indium gallium aluminum nitride (InGa4AlN6) [Cm, no. 8], uniaxial strain ∥ [100]: -1% by MACE-MPA-0 (machine-learned potential) => energy relative to the unstrained cell 0.912 meV/atom, uniaxial stress, positive in tension -2.398 GPa
HgCdSeTe [R3m, no. 160] by Stillinger-Weber (force field) => shear modulus (Hill average) 19.50 GPa, Young's modulus (Hill average) 51.36 GPa, elastic constant C11 75.37 GPa, elastic constant C12 34.50 GPa, elastic constant C13 30.77 GPa, elastic constant C33 77.19 GPa